Calculated properties

Compound, Space group, Case, Functional, Maximum change in position of a host atom [Å]
Al4CoFe2, "I4/mmm, #139", "neutral Al self-interstitial, periodic cell with 28 atoms", r2SCAN, 0.238
Ti2Hf3Ge3, "P63/mcm, #193", "neutral Ge self-interstitial, periodic cell with 32 atoms", r2SCAN, 0.154